Computed values

Formula  Space group  System  Theory  Energy of cleavage [J m-2]
Cu2WP2Cl2  Fmm2  isolated sheet, 1 monolayer  r2SCAN+D3(BJ)  0.4